PBEsol predicts that the band of the scissor of SiH2 bonded to Cl and Si (one mode per cell) at the reacting site after the step SiH2Cl2(g) → SiH2Cl* + Cl* (at two neighbouring top atoms (bare Si and bare Si)) on otherwise H-saturated Si(111) surface (1.2 nm² cell) (remark: not checked against measurements; the product may have lower forms) has an IR intensity per cell with the field normal to the surface of 8.5 km/mol. PBEsol predicts that the band of the C-C stretch of CH3 bonded to C (the lower in wavenumber of 2 such; one mode per cell) at the reacting site after the step AlMe2(OiPr) → AlMe(OiPr)* + Me* on uncovered (0001) face of ruthenium (1.0 nm² cell) (remark: not checked against measurements; the product may have lower forms) has an IR intensity per cell with the field normal to the surface of 3.7 km/mol. PBEsol predicts that the band of the scissor of NH2 bonded to Si (4 modes per cell) at the reacting site after the step Ru(dmbd)(CO)3 → Ru(dmbd)(CO)2* + CO (dmbd = 2,3-dimethylbutadiene) on β-Si3N4(0001) surface terminated with 6.0 NH2 and 6.0 NH per nm² (1.5 nm² cell) (remark: not checked against measurements; the product may have lower forms) has an IR intensity per cell with the field normal to the surface of 90 km/mol. PBEsol predicts that the band of the Mo-O stretch of O bonded to Mo and Si (mixed with the Si-O stretch of O bonded to Mo and Si; one mode per cell) at the reacting site before the step O-MoCl4* + AlEt3 → O-MoEtCl3* + AlEt2Cl (earlier: MoCl5 binds at O-H and loses Cl as HCl) on α-cristobalite SiO2(101) slab bearing 4.9 single silanols (≡Si-OH) per square nanometer of surface (1.6 nm² cell) (remark: not checked against measurements) has an IR intensity per cell with the field normal to the surface of 380 km/mol.